Simulation summary

| Crystal | Symmetry | Case | Functional | Volume [Å³ per atom] |
|---|---|---|---|---|
| PdO2 | P-3m1 | - | r²SCAN+rVV10 | 11.1 |
| Mg3La3Sc3Cd2In | Imm2 | - | MACE-MPA-0 (machine-learned potential) | 26.7 |
| CoGa2Se4 | I-42m, No. 121 | -1.5% biaxial strain in the (001) plane | r²SCAN | 23.4 |
| HfTiS4 | P-3m1, No. 164 | +3.6% biaxial strain in the (0001) plane | r²SCAN+rVV10 | 21.9 |
| GeSb2Se4 | R-3m, No. 166 | at 1.5 GPa | r²SCAN+rVV10 | 24.8 |
| Sn2GeSi | Pmm2, No. 25 | - | PET-OMat-S (machine-learned potential) | 28.9 |
| Ag2HgGeS2Te2 | Fmm2, No. 42 | - | SOGGA | 26.3 |
| SrPb3S4 | Pm-3m | - | PET-OMAD-S (machine-learned potential) | 26.0 |
| Al4AuCu | I422 | - | HSE | 16.1 |
| IrGaS | Pmn2_1, No. 31 | - | GGA-PBEsol | 15.9 |
| Ta3TiRh2 | P4mm, No. 99 | - | optB88-vdW | 16.5 |
| Ga3N2As | Imm2 | - | HSE12 | 14.4 |